Task: estimate the r2SCAN meta-GGA result for CrCo2 intermetallic (Cmcm).
Answer: mean Bader basin volume (Cr) 10.0 Å³ and mean Bader basin volume (Co) 11.6 Å³